DFT results

At the r2SCAN level, Zr6Ta3Ir2Rh (space group Cmmm, No. 65) shows a volume of 19.0 Å³ per atom.
At the MACE-MPA-0 (machine-learned potential) level, LaCoNiAs2 (space group I-4m2, No. 119) shows a bulk modulus of 101 GPa.
At the r2SCAN level, Cu3UO4 (space group I4/mmm, No. 139) (remark: doubtful) shows a theoretical band gap of 0.00 eV.
At the rVV10 level, Sn2ZrSe6 (space group R-3, No. 148) (-1.2% biaxial strain in the (0001) plane) shows a volume of 26.8 Å³ per atom.